First-principles data

Within r2SCAN+rVV10, Mg7Au2In (space group I4/mmm) is found to have a total magnetic moment per atom of 0.0 μ_B/atom.
a MgAg5(11-20) slab (space group P-62m) was studied in r2SCAN, where its surface energy per unit area equals 1.0 J/m^2.
Within r2SCAN, BeSiAsP (space group I2_12_12_1) is found to have a G of 70 GPa and a modulus of elasticity in tension of 167 GPa.
Au2SiO3 (space group Cmcm) was studied in r2SCAN, where its total magnetic moment per atom equals 0.0 μ_B/atom.
Within AMSET without the carriers' screening of phonons (r2SCAN's bands fitted to HSE06's, with spin-orbit coupling), PS2 (space group P2_1) is found to have an AMSET hole drift mobility at T = 600 K of 6 cm²/Vs, a (S²σ)_max for hole doping (AMSET, T = 600 K) of 3.6 μW/(cm K²), an AMSET thermopower at 600 K for 10¹⁹ cm⁻³ hole doping of 456 μV/K, a peak p-type ZT at 600 K with an assumed lattice thermal conductivity of 0.20, a hole drift mobility along the second-best axis at T = 600 K from AMSET of 7 cm²/Vs and an inverse hole lifetime due to polar phonons in the impurity-free crystal at 600 K of 142.3 per ps.
a BaSrMgAs2(0 1 0) slab (space group Cmc2_1) was studied in r2SCAN+rVV10, where its surface energy per unit area equals 0.8 J/m^2.
PbBi2Se4 (space group R-3m) was studied in r2SCAN+rVV10, where its lattice thermal conductivity along the a axis at 300 K from the Boltzmann transport equation with r2SCAN equals 1.72 W m-1 K-1, its lattice thermal conductivity along the b axis at 300 K (BTE, r2SCAN) equals 1.72 W m-1 K-1, its κL,c(300 K) from DFT (r2SCAN) + phonon BTE equals 0.63 W m-1 K-1, its Λ at κ_cum/κL = 0.5 (r2SCAN phonon BTE, 300 K) equals 23.7 nm, its isotope-pure κph at T = 300 K, averaged over directions (BTE, r2SCAN) equals 1.36 W m-1 K-1 and its 4-phonon to total scattering rate ratio for heat-carrying modes (phonon BTE, r2SCAN, 300 K) equals 7.5 %.
Within r2SCAN+rVV10, A15 V3Co is found to have a D_calc of 7.21 g/cm³, a decomposition energy (negative if stable) of -54 meV per atom, a cohesion energy of 5.11 eV per atom and a density of states at the Fermi level of 0.50 per eV per atom.